Computed values

ScZr2InC [P4/mmm] / r2SCAN / quadrupole coupling size (Zr) 104 MHz / highest NQR line (Zr) 30.9 MHz / field gradient Vzz (In) -0.85 ×10²¹ V/m² / field gradient's asymmetry (In) 0.00 / quadrupole coupling size (In) 15.9 MHz / highest NQR line (In) 2.65 MHz
VMo4Ir5 [P4/mmm] / r2SCAN / shear modulus 179 GPa / Young's modulus 454 GPa / Poisson ratio 0.27 / density 16 g/cm³ / hydrostatic bulk modulus 326 GPa / universal anisotropy index 0.66